Calculations on a recoiling N atom in N2OSi2 (sinoite structure, axes c < b < a, bonded to 3 Si, 200-atom cell at 0 K, kicked along [0.24 -0.08 -1], 35° from pointing at a bonded neighbour, on a line that passes 1.0 Å from the Si atom 1.4 Å ahead) with r2SCAN molecular dynamics (remark: this method missed its lab check in oxides; from the kinematics of one head-on collision with a free atom) yield a minimum xenon ion kinetic energy to reach the recoil threshold for any stable defect of 56.5 eV and a knock-on threshold Eth (incident electron energy, any stable defect) of 113 keV.
Calculations on a recoiling Al atom in Al2O3 (corundum structure, bonded to 6 O, 190-atom cell at 0 K, kicked about 3° off [000-1], 61° from pointing at a bonded neighbour, on a line that passes 0.2 Å from the Al atom 3.8 Å ahead) with r2SCAN molecular dynamics (remark: this method missed its lab check in oxides; from the kinematics of one head-on collision with a free atom) yield a minimum xenon ion kinetic energy to reach the recoil threshold for any stable defect of 26.5 eV and a knock-on threshold Eth (incident electron energy, any stable defect) of 160 keV.